DFT results

Ga3AlP2NAs [Pm] was studied in vdW-DF-C09 (remark: doubtful: it includes the strain energy of another functional's geometry), where its energy of formation equals -0.35 eV per atom. SnSi5C6 [R3] was studied in DFT-PBEsol, where its energy of formation equals -0.05 eV per atom. Sc2Ag2Ti2Se7S [Cm] was studied in TM (remark: doubtful: it includes the strain energy of another functional's geometry), where its energy of formation equals -1.10 eV per atom. Ti2VO4 [Fdd2] was studied in DFT (r2SCAN) (remark: doubtful), where its energy of formation equals -2.88 eV per atom. Pd2OCl2 [I41/amd] was studied in DFT-PBEsol, where its energy of formation equals -0.49 eV per atom. Within PET-OMat-S (machine-learned potential), ordered Ga2S2Te0.25Se0.75 [Pmm2] is found to have an energy of formation of -0.63 eV per atom. Within DFT (r2SCAN), LaCrCl5F [I4mm] is found to have an energy of formation of -2.26 eV per atom. An isolated sheet of AgCoCl3 [Cmc21] (1 layer) was studied in PET-OMat-S+D3(BJ) (machine-learned potential) (remark: not the ground state), where its energy of formation equals -0.68 eV per atom. An isolated sheet of PtTa2S6 [C2/m] (1 layer) was studied in HSE06+D3(BJ) (remark: doubtful: it includes the strain energy of another functional's geometry), where its energy of formation equals -0.93 eV per atom. NbSe2IBr [P-1] was studied in HSE06+D3(BJ) (remark: doubtful: it includes the strain energy of another functional's geometry), where its energy of formation equals -0.90 eV per atom. Ni5Co3Cu3 [Cm] was studied in mBEEF (remark: doubtful: it includes the strain energy of another functional's geometry), where its energy of formation equals 0.04 eV per atom. Within r²SCAN+rVV10, Mn3Fe4 [I4/mmm] (remark: doubtful: it includes the strain energy of another functional's geometry) is found to have an energy of formation of 0.19 eV per atom.